According to SOGGA, Mg3Cu4Sn [I4/mmm] has a lowest optical phonon at the zone centre (negative if imaginary) of 69.98 cm⁻¹.
According to EAM (force field), PdTa4 [Fmmm, No. 69] (remark: doubtful: it relaxed to a cell whose proportions differ from the given one's by over 8%) has a lowest optical phonon at the zone centre (negative if imaginary) of 35.54 cm⁻¹.
According to PET-OMat-S (machine-learned potential), Ni2Ru6Sc3Lu [R3m, No. 160] has a lowest optical phonon at the zone centre (negative if imaginary) of 78.25 cm⁻¹.
At the HSE06 level, Cu3AgPt2 [P4/mmm, No. 123] shows a lowest optical phonon at the zone centre (negative if imaginary) of 64.53 cm⁻¹.